| Crystal | Space group | System | Method | Remark | Result |
|---|---|---|---|---|---|
| Li2MnGaN4 | I-4 | (1 1 0) face, spin-unpolarized | r2SCAN | - | surface energy 1.19 J m-2 |
| MgAl2Se4 | Cmmm | - | AFQMC on cohesion (with the RPA's size correction) | - | E_coh (AFQMC) 3.91 eV/atom; ratio of the correlation contribution to the total cohesive energy 36 % |
| CrV2O7 | I-4m2 | (100) surface | r2SCAN | perhaps lowered by a distortion | surface energy 0.27 J m-2 |
| B2TeS2 | P-1 | - | r2SCAN+rVV10 | - | atomic volume 19.5 A^3/atom |